First-principles data

## beta-Si3N4 (0001) with 6.0 OH and 6.0 NH groups per nm², reaction O-H* + RuCp2 → O-Ru(C5H5)* + CpH (RuCp2 = bis(cyclopentadienyl)ruthenium), 1.50 nm² periodic slab, gas held at 10 Pa
transition-state theory on optB88-vdW//r2SCAN+rVV10 results
remark: not checked against measurements; the slab has a lower form
Arrhenius-form activation energy for release of the gaseous product from the surface at 250 °C: 1.38 eV
base-10 logarithm of the product desorption rate constant in s⁻¹ at 250 °C: 5.7

## a-SiO2 (4.1 OH/nm²) bearing O-MoO2Br* from O-H* + MoO2Br2 → O-MoO2Br* + HBr, reaction MoO2Br* + H2 → MoHO2* + HBr, 1.45 nm² periodic slab, gas held at 10 Pa
transition-state theory on HSE06-D3(BJ)//r2SCAN+rVV10 results
remark: not checked against measurements; one patch of a glass that a learned potential made; the reference surface relaxed to a lower form; the slab has a lower form
Arrhenius-form activation energy for release of the gaseous product from the surface at 250 °C: 0.25 eV
base-10 logarithm of the product desorption rate constant in s⁻¹ at 250 °C: 12.8